| compound | symmetry | functional | reflectance (450 nm) [%] | reflectance (550 nm) [%] | reflectance (633 nm) [%] | reflectance (650 nm) [%] |
|---|---|---|---|---|---|---|
| Pd₂Pt₃Ag | P4/mmm, No. 123 | r2SCAN | 66 | 71 | 74 | 74 |
| Hg₃Tl | Pm3̄m, No. 221 | r2SCAN | 65 | 45 | 39 | 41 |